Computed values

| Compound | Space group | Case | measured | Theory | Remark | Result |
|---|---|---|---|---|---|---|
| CsCl-type LiMg | - | at 6 GPa | - | GGA-PBE | without LO-TO splitting | highest optical phonon frequency at Γ 385 cm⁻¹ |
| rhombohedral Co2Ni2Pd | R-3m | at 20 GPa | - | MACE-MPA-0 (machine-learned potential) | - | volume per atom 11 Å^3/atom |
| tetragonal O4Pb3Zn | P4mm | +1% uniaxial strain parallel to [100] | - | PET-OMAD-S+D3(BJ) (machine-learned potential) | - | volume per atom 17 Å^3/atom |
| hexagonal Ni5Y | P6/mmm | - | density 7.76 g/cm³ (CaCu5 type, X-ray density from lattice constants), a = 4.867, c = 3.973 Å (D2d) | GGA-PBEsol | - | density 8.117 g/cm^3; average distance from each atom to its closest neighbor 2.459 Å; lattice parameter a 4.812 Å; c 3.902 Å; average of the 18 shortest interatomic distances from the Y site 2.991 Å |
| rhombohedral Al2LaLuO6 | R32 | - | - | HSE06@PBE | doubtful | theoretical band gap 7.1 eV |
| tetragonal O2Zr | - | +0.75% uniaxial strain parallel to [110] | - | GGA-PBEsol | - | mean transverse strain ε_trans -0.148 % |
| tetragonal CsNb2O7Sc | P4/mmm | - | - | r2SCAN meta-GGA | - | electron effective mass 0.51 m_e |
| cubic AlCoCuIr | F-43m | - | - | PET-OMat-S (machine-learned potential) | - | volume per atom 13 Å^3/atom |
| trigonal CdNiO2 | P3m1 | - | - | GGA-PBEsol | - | formation enthalpy -0.7 eV per atom |
| GeSe | - | 2D sheet, in-plane strain: +1.5%, biaxial | - | r2SCAN meta-GGA | - | theoretical band gap 1.4 eV |
| RePtS2Te2 | Imm2 | +2% biaxial strain in the (100) plane, other dimensions held | - | GGA-PBEsol | - | electronic DOS in a window of about ±0.4 eV centered on the Fermi energy 0.477 states/eV per atom; strain-induced change in total energy 4.870 meV/atom; average of the two in-plane principal stresses (tension taken as positive) 1.668 GPa |
| CuAl2-type CrSb2 | - | (100)-layered antiferromagnetic order | CrSb2 (loellingite, Pnnm): density 7.25 g/cm³ (80 K) | GGA-PBE | - | density 8.110 g/cm^3; average distance from each atom to its closest neighbor 2.834 Å |
| tetragonal Br2ClNa | P4/mmm | - | - | GGA-PBEsol | - | orientationally averaged effective hole mass (harmonic average) 1.605 m_e |
| orthorhombic Mo3Te8W | Pmm2 | (010) in-plane biaxial strain of -1% | - | r2SCAN+rVV10 | - | strain-induced change in total energy 2.618 meV/atom; average of the two in-plane principal stresses (tension taken as positive) -1.619 GPa |
| tetragonal Ca2HfO6Zr | P4/mmm | - | - | GGA-PBE | doubtful | orientationally averaged effective hole mass (harmonic average) 1.299 m_e |
| trigonal In4SSe3 | P3m1 | +4.5% shear, axes [11-20] and [0001] | - | PBE0@PBE | - | theoretical band gap 1.8 eV |